Computed values

cubic MgRuIrSn(110) surface (F-43m), 8.9 Å film; SG4; work function Φ 4.5 eV
Zr2TiAl (Fm-3m), (110) surface, 7.2 Å film; PBEsol; work function Φ 4.2 eV
cubic PuBi (plutonium bismuthide) (Fm-3m), (110) facet, 6.7 Å film; PBEsol (remark: not the ground state); work function Φ 3.6 eV
cubic NiCd3(111) surface (Pm-3m), 9.5 Å film; PBEsol; work function Φ 4.4 eV
hexagonal V4N2PAs(11-20) surface (P-6m2), 4.5 Å film; optB88-vdW; work function Φ 4.7 eV
PdSn, (110) slab, about 10 Å thick; HSE06; work function Φ 4.5 eV
orthorhombic CoPt3Cu2(110) surface (Pmm2), 4.3 Å film; r²SCAN; work function Φ 5.3 eV
Ba2CuZn (R3m), (11-20) surface, 8.9 Å film; r²SCAN+SOC; work function Φ 2.5 eV
Ba3Sr (C2/m), (100) surface, 6.1 Å film; PBEsol; work function Φ 2.3 eV
triclinic PdAg2GaF6(110) surface (P-1), 9.7 Å film; HSE06 (remark: doubtful: the cells may differ in a second way, such as a distortion that only some of them made, so their differences needn't come from the stated change); work function Φ 6.2 eV
Ca3Ag2Ge4 (C2/m), (010) surface, 6.5 Å film; BEEF-vdW; work function Φ 3.9 eV
tetragonal Ga8Sn(110) surface (I4/mmm), 6.1 Å film; HLE17; work function Φ 5.0 eV